At the RPBE//rev-vdW-DF2 level, the reaction Cu(acac)2* → Cu(CH3C(O)CHC(CH2)O)(acac)* + H* on Al-terminated θ-CuAl2(001) precovered with 3.8 CH3 per nm² (1.83 nm² cell, acac: acetylacetonate) (remark: the surface itself rearranges; the search may have missed a lower arrangement of the layer; the clean surface's value is doubtful) shows a difference in gas-referenced transition-state energy between the covered and clean surfaces (covered − clean) of 1.34 eV.

According to r²SCAN+rVV10//rev-vdW-DF2, the surface reaction RuCl(CO)(a) → RuCl(a) + CO(a) on Al-terminated RuAl(100) with C preadsorbed at 5.6 atoms nm⁻² (1.07 nm² surface supercell) (remark: the same calculation in rev-vdW-DF2 missed its lab check on clean surfaces' barriers; the barrier may be too high, as the path starts above the reactants' lowest state; the surface itself rearranges; the layer rearranges into a higher form than its reference, and a lower one may exist; the barrier may be too low, as DFT didn't follow the whole path) has a difference in gas-referenced transition-state energy between the covered and clean surfaces (covered − clean) of -0.49 eV.

According to r²SCAN+rVV10//rev-vdW-DF2, the reaction SiCl* + H* → HCl* + Si* on Co/Si-terminated CoSi(100) precovered with 16.2 Si per nm² (1.17 nm² surface supercell) (remark: the same calculation in rev-vdW-DF2 missed its lab check on clean surfaces' barriers; the barrier may be far too high, as the path may not begin at the reactant's lowest pose; the surface itself rearranges; the layer rearranges into a lower form than its reference; the layer is metastable; the slab's lower magnetic state isn't used; it binds differently on the clean surface) has a difference in gas-referenced transition-state energy between the covered and clean surfaces (covered − clean) of 0.44 eV.

According to RPBE//rev-vdW-DF2, the reaction OH* → H* + O* on Ir(111) precovered with 9.7 O per nm² (1.03 nm² cell) (remark: the barrier may be too high, as the path starts above the reactants' lowest state; the layer rearranges into a higher form than its reference, and a lower one may exist; the search may have missed a lower arrangement of the layer) has a difference in gas-referenced transition-state energy between the covered and clean surfaces (covered − clean) of 1.34 eV.